{"formula": "HfZrO4", "sg": "Pc", "case": "S on O's site, an ordered alloy, in its lowest form at each charge", "xc": "DFT-HSE06", "remark": "not checked against measurements", "E(+2/0) - E_VBM [eV]": 1.96, "pressure coefficient of the (+2/0) charge transition level with respect to the valence band edge [meV/GPa]": -15, "pressure coefficient of the depth of the (+2/0) charge transition level below the conduction band edge [meV/GPa]": 26}
{"formula": "quartz-type germanium dioxide", "case": "Ti interstitial (Ti_{i})", "xc": "G₀W₀@r²SCAN + r²SCAN relaxation energies", "remark": "a lower state may be missing; less sure for a partly filled d or f shell; an unsure finite-size correction; the host's gap may be too narrow; not converged with the cell's size; not checked against measurements", "E(+4/+2) - E_VBM [eV]": 1.94}
{"formula": "IGZO", "sg": "P2/m", "case": "O–O complex (O_{i}–O_{i}), ordered cation sublattice, most stable configuration taken separately for each charge state", "xc": "DD-r²SCAN", "remark": "the pair may not be bound; not checked against measurements", "E(0/-2) - E_VBM [eV]": 2.98, "pressure coefficient of the (0/-2) charge transition level with respect to the valence band edge [meV/GPa]": -11, "pressure coefficient of the depth of the (0/-2) charge transition level below the conduction band edge [meV/GPa]": 34}
{"formula": "N on O's site in amorphous In-Ga-Zn oxide (In:Ga:Zn = 1:1:4)", "case": "at an O site originally bonded to Ga at 1.82 Å, Zn at 1.90 Å, Zn at 1.94 Å", "xc": "DFT-r2SCAN", "remark": "a learned potential made the glass; not checked against measurements, and a related check on crystals missed; one site in one model", "E(+1/-1) - E_VBM [eV]": 0.68}